| compound | space group | case | functional | result |
|---|---|---|---|---|
| BaAcScZrO6 | C2/m | - | LDA | static ε_r 37 |
| Cu6AgAu6 | I4/mmm | (107) surface | r²SCAN | surface energy per unit area 1.2 J/m^2 |
| Be2PoTe | I-42d | - | r²SCAN+rVV10 | B_0 57 GPa |
| Mg3BeS4 | R3m | - | HSE06 | maximum directional lattice thermal conductivity κ_lat at T = 300 K (BTE with HSE06 force constants) 2.49 W m⁻¹ K⁻¹ |